Simulation summary

When HfZnAl (space group Imma) is calculated with r²SCAN, the size of the spin moment per hafnium atom with spin-orbit interaction included is 0.18 μ_B.
We ran r2SCAN+rVV10 on LaScSb (space group I4/mmm) and found that its size of the spin moment per lanthanum atom with spin-orbit interaction included is 0.33 μ_B, its size of the spin moment per scandium atom with spin-orbit interaction included is 0.66 μ_B and its net spin magnetisation including spin-orbit coupling is 1.79 μB per formula unit.